First-principles data

- tetragonal Ti$_2$Ni$_2$Cu [P4/mbm]: r2SCAN reflectivity at 450 nm 57 %, reflectivity at 550 nm 55 %, reflectivity at 633 nm 56 %, reflectivity at 650 nm 55 %
- monoclinic Sr$_2$MgIn$_2$ [C2/m]: r2SCAN reflectivity at 450 nm 48 %, reflectivity at 550 nm 57 %, reflectivity at 633 nm 58 %, reflectivity at 650 nm 58 %
- rhombohedral YAu$_2$Sb [R3m]: r2SCAN reflectivity at 450 nm 49 %, reflectivity at 550 nm 55 %, reflectivity at 633 nm 53 %, reflectivity at 650 nm 53 %
- tetragonal Mg$_2$PdIn$_8$ [P4/mmm]: r2SCAN reflectivity at 450 nm 86 %, reflectivity at 550 nm 86 %, reflectivity at 633 nm 86 %, reflectivity at 650 nm 86 %
- CrB4 [Pnnm]: r2SCAN reflectivity at 450 nm 49 %, reflectivity at 550 nm 43 %, reflectivity at 633 nm 46 %, reflectivity at 650 nm 46 %
- tetragonal MgHf$_2$Zr$_3$ [P4/mmm]: r2SCAN reflectivity at 450 nm 56 %, reflectivity at 550 nm 58 %, reflectivity at 633 nm 59 %, reflectivity at 650 nm 59 %
- tetragonal Y$_2$Cu$_3$AlGe$_4$ [P-4m2]: r2SCAN reflectivity at 450 nm 52 %, reflectivity at 550 nm 54 %, reflectivity at 633 nm 54 %, reflectivity at 650 nm 54 %
- Ti3AgN [Pm-3m]: r2SCAN reflectivity at 450 nm 46 %, reflectivity at 550 nm 55 %, reflectivity at 633 nm 53 %, reflectivity at 650 nm 52 %
- tetragonal Ba$_2$Au$_3$ZnSb$_4$ [P-4m2]: r2SCAN+rVV10 reflectivity at 450 nm 48 %, reflectivity at 550 nm 46 %, reflectivity at 633 nm 46 %, reflectivity at 650 nm 47 %
- La4Pt3Ag [Pmm2]: r2SCAN reflectivity at 450 nm 43 %, reflectivity at 550 nm 41 %, reflectivity at 633 nm 42 %, reflectivity at 650 nm 44 %
- tetragonal Sc$_5$Ir$_4$Zn [P4/mmm]: r2SCAN reflectivity at 450 nm 36 %, reflectivity at 550 nm 52 %, reflectivity at 633 nm 62 %, reflectivity at 650 nm 64 %
- Sc3Zn9Ga2 [Immm]: r2SCAN reflectivity at 450 nm 49 %, reflectivity at 550 nm 54 %, reflectivity at 633 nm 56 %, reflectivity at 650 nm 57 %
- tetragonal CuAgZnAl [P4mm]: r2SCAN reflectivity at 450 nm 68 %, reflectivity at 550 nm 66 %, reflectivity at 633 nm 64 %, reflectivity at 650 nm 64 %
- Sr3Pt2Sn3 [C2/m]: r2SCAN reflectivity at 450 nm 43 %, reflectivity at 550 nm 51 %, reflectivity at 633 nm 51 %, reflectivity at 650 nm 53 %
- orthorhombic YCu$_6$Au$_6$ [Immm]: r2SCAN reflectivity at 450 nm 54 %, reflectivity at 550 nm 60 %, reflectivity at 633 nm 69 %, reflectivity at 650 nm 71 %
- tetragonal LaRh$_2$Ge$_2$ [I4/mmm]: r2SCAN reflectivity at 450 nm 48 %, reflectivity at 550 nm 41 %, reflectivity at 633 nm 49 %, reflectivity at 650 nm 49 %